Computed values

crystal & symmetry & theory & rigidity modulus [GPa] & tensile modulus [GPa] \\
\hline
Mg₆MnV₂O₉ (magnesium manganese vanadium oxide) & C2/m & r2SCAN+U & 118 & 288 \\
Co2MnO5(OH) & Pmn21 & r2SCAN meta-GGA & 146 & 359 \\
NaBaInTeO₆ & P-6c2 & r2SCAN meta-GGA & 34 & 93 \\
NiSbP & Cc & r2SCAN meta-GGA & 49 & 122 \\